First-principles data

RuSi (space group Pnma) (on the lattice of NiSi) was studied in DFT-PBEsol (remark: without LO-TO splitting), where its highest Γ-point phonon frequency equals 476 cm⁻¹.
Ta2WMo3 (space group Amm2) was studied in DFT-PBEsol (remark: without LO-TO splitting), where its highest Γ-point phonon frequency equals 249 cm⁻¹.
monoclinic Zn$_3$HgS$_2$Se$_2$ (space group Pm, No. 6) ([100] axis strained uniaxially by +2%) was studied in DFT-r2SCAN (remark: without LO-TO splitting), where its highest Γ-point phonon frequency equals 314 cm⁻¹.
Within MACE-MPA-0 (machine-learned potential), Cd2OSe (space group P3m1) (at 1 GPa) (remark: without LO-TO splitting) is found to have a highest Γ-point phonon frequency of 383 cm⁻¹.